With RPBE ΔSCF on r²SCAN+rVV10 geometries, we obtain for a surface Ti atom (bonded to 5 N, and to F of the adsorbate; 0.1 Å above the adsorbate-free surface's top heavy atom) beside adsorbed atomic F on clean TiN(100) (coverage 0.86 per nm²) (remark: its lab check passed, but had no case like this; its calibration, in a metal, may not carry over) a core-level Ti 2p3/2 binding energy (from the Fermi level, calibrated to one measured line) of 455.55 eV.

Calculations on a surface Ti atom (bonded to 6 Si, and to O and C of the adsorbate; 0.1 Å above the adsorbate-free surface's top heavy atom) beside intact adsorbed CO on bare C54-phase TiSi₂(001) (coverage 0.64 per nm²) with PBEsol ΔSCF on r²SCAN+rVV10 geometries (remark: its lab check passed, but had no case like this; the thin slab distorts; the surface is metastable, as it has a lower form; its calibration, in a metal, may not carry over) yield a core-level Ti 2p3/2 binding energy (from the Fermi level, calibrated to one measured line) of 454.05 eV.